Bi6PbTe10 (R-3m, No. 166) by r²SCAN+rVV10 => Pb phonon band center 59 cm-1, Bi phonon band center 69 cm-1, Te phonon band center 91 cm-1
AgIn2PSe2 (I-4m2) by r²SCAN+rVV10 => Ag phonon band center 74 cm-1, In phonon band center 122 cm-1, P phonon band center 291 cm-1, Se phonon band center 147 cm-1
Ag2BaGeS2Se2 (C2, No. 5) by r²SCAN+rVV10 => Ba phonon band center 81 cm-1, S phonon band center 231 cm-1
BiBr2Cl (C2/m, No. 12) by r²SCAN+rVV10 => mean phonon frequency 102 cm-1, Debye characteristic temperature from the first moment of the phonon spectrum 196 K, width of the largest phonon bandgap 11 cm-1, zero-point energy 19.0 meV atom⁻¹, constant-volume specific heat capacity at 298 K 0.240 kJ/(kg K)
O8PtRbS2 (P-1, No. 2) by r2SCAN meta-GGA => mean phonon frequency 467 cm-1, Debye characteristic temperature from the first moment of the phonon spectrum 897 K, width of the largest phonon bandgap 204 cm-1, zero-point energy 86.9 meV atom⁻¹, constant-volume specific heat capacity at 298 K 0.423 kJ/(kg K)
Cl2Co2O4Sr3 (I4/mmm, No. 139) by r²SCAN+U => Sr phonon band center 136 cm-1, Co phonon band center 209 cm-1, O phonon band center 355 cm-1, Cl phonon band center 155 cm-1